Task: estimate the r2SCAN+rVV10 result for a free-standing (001) slab of monoclinic (P21/c) HfO$_{2}$ with 6 cation layers ((2×1) slab cell, clean, 2 Sm-for-Hf substitution and 1 V_O per 53 Å² surface unit cell, dopants in the surface cation plane) (remark: not checked against measurements; includes a lasting rearrangement of the host).
Answer: ⟨ECoN⟩ of Sm 4.65, mean distance from Sm to its bonded neighbours 2.290 Å, average q$_{Bader}$(Sm) 2.14 e, shortest interatomic distance d(Sm–Sm) 4.54 Å, smallest separation between samarium and a vacant oxygen site 2.28 Å and mean bond-vector change far from the dopant atoms 0.03 Å